Ge2Sb2S5, sheet, two layers, turned 180°, S over S | PBE0@PBE | computed min. direct gap 1.480 eV
ordered In₀.₅Ga₀.₅S, isolated sheet, bilayer, 180° twist, S on top of In | HSE06@PBE | computed min. direct gap 2.242 eV
BiSbSe₂Te, isolated sheet, two monolayers in the same orientation, selenium above tellurium | PBE+D3(BJ) | computed min. direct gap 0.583 eV
BiSbSTe₂, isolated sheet, two monolayers in the same orientation, tellurium above antimony | HSE06 hybrid DFT | computed min. direct gap 0.919 eV
SnS₂, isolated sheet, bilayer, 180° twist, S on top of S | HSE06+D3(BJ) | computed min. direct gap 2.597 eV
GaTe, isolated sheet, bilayer, 0° twist, Te at the hollow site | PBE0@PBE | computed min. direct gap 2.499 eV
Bi₂Se₂Te, isolated sheet, 2L, parallel orientation, Se eclipsing Se | PBE+D3(BJ) | computed min. direct gap 1.040 eV
Bi₂Te₃, isolated sheet, two stacked monolayers, same orientation, tellurium above deeper-lying tellurium | HSE06@PBE | computed min. direct gap 0.869 eV